Calculated properties

C12H6Li2O4 (P2_1/c, no. 14) was studied in r2SCAN+rVV10 shifted to the HSE06 gap, where its long-wavelength index of refraction equals 1.92, its ε_inf equals 3.67, its index of refraction n for 589 nm light equals 2.02, its optical anisotropy Δn in the long-wavelength limit equals 0.574, its refractive-index anisotropy at 589 nm equals 0.706 and its Abbe number V_d equals 10.
Within r2SCAN+rVV10 shifted to the HSE06 gap, Y2CI2 (P-3m1, no. 164) is found to have a long-wavelength index of refraction of 2.75, an ε_inf of 7.57, an index of refraction n for 589 nm light of 2.70, an optical anisotropy Δn in the long-wavelength limit of 0.253, a refractive-index anisotropy at 589 nm of 0.166 and an absorption threshold for vertical transitions at α = 1 μm⁻¹ of 1.60 eV.
K2NaSbCl6 (P2_1/c, no. 14) was studied in r2SCAN+rVV10 shifted to the HSE06 gap, where its long-wavelength index of refraction equals 1.84, its ε_inf equals 3.40, its index of refraction n for 589 nm light equals 1.91, its optical anisotropy Δn in the long-wavelength limit equals 0.008, its refractive-index anisotropy at 589 nm equals 0.009 and its Abbe number V_d equals 18.
Within r2SCAN+U shifted to the HSE06 gap, Cs2MnP2O7 (Pnma, no. 62) is found to have a long-wavelength index of refraction of 1.59, an ε_inf of 2.52, an index of refraction n for 589 nm light of 1.60, an optical anisotropy Δn in the long-wavelength limit of 0.013, a refractive-index anisotropy at 589 nm of 0.014 and an Abbe number V_d of 65.
AgHI2 (Pccm, no. 49) was studied in r2SCAN+rVV10 shifted to the HSE06 gap, where its long-wavelength index of refraction equals 2.14, its ε_inf equals 4.59, its index of refraction n for 589 nm light equals 2.23, its optical anisotropy Δn in the long-wavelength limit equals 0.214, its refractive-index anisotropy at 589 nm equals 0.248 and its Abbe number V_d equals 17.
Within r2SCAN+U shifted to the HSE06 gap, GdNiO2 (C2/m) is found to have a long-wavelength index of refraction of 2.18, an ε_inf of 4.77, an index of refraction n for 589 nm light of 2.34, an optical anisotropy Δn in the long-wavelength limit of 0.252, a refractive-index anisotropy at 589 nm of 0.394 and an Abbe number V_d of 8.3.
LuBi(BO3)2 (R-3, no. 148) was studied in r2SCAN shifted to the HSE06 gap, where its long-wavelength index of refraction equals 1.95, its ε_inf equals 3.80, its index of refraction n for 589 nm light equals 1.99, its optical anisotropy Δn in the long-wavelength limit equals 0.071, its refractive-index anisotropy at 589 nm equals 0.078 and its Abbe number V_d equals 34.
Within r2SCAN shifted to the HSE06 gap, PbHgF4 (I4/mcm) is found to have a long-wavelength index of refraction of 1.81, an ε_inf of 3.27, an index of refraction n for 589 nm light of 1.85, an optical anisotropy Δn in the long-wavelength limit of 0.021, a refractive-index anisotropy at 589 nm of 0.029 and an Abbe number V_d of 27.
Within r2SCAN shifted to the HSE06 gap, LiAcNbN3 (C2/c, no. 15) is found to have a long-wavelength index of refraction of 2.74, an ε_inf of 7.53, an index of refraction n for 589 nm light of 3.06, an optical anisotropy Δn in the long-wavelength limit of 0.252, a refractive-index anisotropy at 589 nm of 0.420 and an absorption threshold for vertical transitions at α = 1 μm⁻¹ of 2.37 eV.
Within r2SCAN shifted to the HSE06 gap, CsLuF4 (Cmcm, no. 63) is found to have a long-wavelength index of refraction of 1.44, an ε_inf of 2.07, an index of refraction n for 589 nm light of 1.45, an optical anisotropy Δn in the long-wavelength limit of 0.014, a refractive-index anisotropy at 589 nm of 0.015 and an Abbe number V_d of 97.
Ag2GeF7 (C2/c) was studied in r2SCAN shifted to the HSE06 gap, where its long-wavelength index of refraction equals 1.85, its ε_inf equals 3.42, its index of refraction n for 589 nm light equals 1.61, its optical anisotropy Δn in the long-wavelength limit equals 0.857, its refractive-index anisotropy at 589 nm equals 0.448 and its absorption threshold for vertical transitions at α = 1 μm⁻¹ equals 1.45 eV.
Rb2Zn2O3 (C2/m, no. 12) was studied in r2SCAN shifted to the HSE06 gap, where its long-wavelength index of refraction equals 1.82, its ε_inf equals 3.32, its index of refraction n for 589 nm light equals 1.87, its optical anisotropy Δn in the long-wavelength limit equals 0.046, its refractive-index anisotropy at 589 nm equals 0.064 and its Abbe number V_d equals 19.
Tl2Tb2HfS6 (C2/m) was studied in r2SCAN+rVV10 shifted to the HSE06 gap, where its long-wavelength index of refraction equals 2.53, its ε_inf equals 6.40, its index of refraction n for 589 nm light equals 2.73, its optical anisotropy Δn in the long-wavelength limit equals 0.051, its refractive-index anisotropy at 589 nm equals 0.088 and its absorption threshold for vertical transitions at α = 1 μm⁻¹ equals 2.97 eV.
As measured, GdBO3 (phase not stated) has a refractive index of 1.831 (at 589 nm, greatest principal value). Within r2SCAN shifted to the HSE06 gap, GdBO3 (C2/c) is found to have a long-wavelength index of refraction of 1.79, an ε_inf of 3.21, an index of refraction n for 589 nm light of 1.81, an optical anisotropy Δn in the long-wavelength limit of 0.009, a refractive-index anisotropy at 589 nm of 0.008 and an Abbe number V_d of 72.
Within r2SCAN+rVV10 shifted to the HSE06 gap, C6H16BrN (P2_1, no. 4) is found to have a long-wavelength index of refraction of 1.60, an ε_inf of 2.55, an index of refraction n for 589 nm light of 1.61, an optical anisotropy Δn in the long-wavelength limit of 0.013, a refractive-index anisotropy at 589 nm of 0.014 and an Abbe number V_d of 53.
Within r2SCAN+rVV10 shifted to the HSE06 gap, Ba3As2 (R-3c) is found to have a long-wavelength index of refraction of 2.65, an ε_inf of 7.03, an index of refraction n for 589 nm light of 3.54, an optical anisotropy Δn in the long-wavelength limit of 0.140, a refractive-index anisotropy at 589 nm of 0.762 and an absorption threshold for vertical transitions at α = 1 μm⁻¹ of 1.55 eV.
ZnBeGe2N4 (I-4, no. 82) was studied in r2SCAN shifted to the HSE06 gap, where its long-wavelength index of refraction equals 2.21, its ε_inf equals 4.89, its index of refraction n for 589 nm light equals 2.27, its optical anisotropy Δn in the long-wavelength limit equals 0.011, its refractive-index anisotropy at 589 nm equals 0.012 and its Abbe number V_d equals 31.
Within r2SCAN shifted to the HSE06 gap, Rb3Tl2PuO6 (C2/m) is found to have a long-wavelength index of refraction of 2.12, an ε_inf of 4.48, an index of refraction n for 589 nm light of 2.24, an optical anisotropy Δn in the long-wavelength limit of 0.132, a refractive-index anisotropy at 589 nm of 0.180 and an Abbe number V_d of 11.
UTiF7 (P2_1, no. 4) was studied in r2SCAN+U shifted to the HSE06 gap, where its long-wavelength index of refraction equals 1.59, its ε_inf equals 2.54, its index of refraction n for 589 nm light equals 1.71, its optical anisotropy Δn in the long-wavelength limit equals 0.035, its refractive-index anisotropy at 589 nm equals 0.180 and its absorption threshold for vertical transitions at α = 1 μm⁻¹ equals 2.37 eV.
C11H18N2O2 (P-1, no. 2) was studied in r2SCAN+rVV10 shifted to the HSE06 gap, where its long-wavelength index of refraction equals 1.62, its ε_inf equals 2.62, its index of refraction n for 589 nm light equals 1.63, its optical anisotropy Δn in the long-wavelength limit equals 0.082, its refractive-index anisotropy at 589 nm equals 0.089 and its Abbe number V_d equals 58.
Within r2SCAN+U shifted to the HSE06 gap, CuCr2O6 (P-1, no. 2) is found to have a long-wavelength index of refraction of 2.52, an ε_inf of 6.33, an index of refraction n for 589 nm light of 2.94, an optical anisotropy Δn in the long-wavelength limit of 0.429, a refractive-index anisotropy at 589 nm of 0.828 and an absorption threshold for vertical transitions at α = 1 μm⁻¹ of 2.30 eV.
Within r2SCAN+rVV10 shifted to the HSE06 gap, CsCaPmBr6 (P-31c, no. 163) is found to have a long-wavelength index of refraction of 1.71, an ε_inf of 2.93, an index of refraction n for 589 nm light of 1.74, an optical anisotropy Δn in the long-wavelength limit of 0.002, a refractive-index anisotropy at 589 nm of 0.001 and an Abbe number V_d of 31.
Within r2SCAN shifted to the HSE06 gap, Cs2CeGe3O9 (P63/m) is found to have a long-wavelength index of refraction of 1.73, an ε_inf of 2.98, an index of refraction n for 589 nm light of 1.76, an optical anisotropy Δn in the long-wavelength limit of 0.045, a refractive-index anisotropy at 589 nm of 0.050 and an Abbe number V_d of 34.
Within r2SCAN+rVV10 shifted to the HSE06 gap, K2GeSe3 (C2/m) is found to have a long-wavelength index of refraction of 2.12, an ε_inf of 4.50, an index of refraction n for 589 nm light of 2.25, an optical anisotropy Δn in the long-wavelength limit of 0.107, a refractive-index anisotropy at 589 nm of 0.105 and an absorption threshold for vertical transitions at α = 1 μm⁻¹ of 2.70 eV.